CsCl-type TmCd by r2SCAN => computed band-gap energy 0.00 eV
InGaAl4N6 (Cm) by TPSS => computed band-gap energy 2.22 eV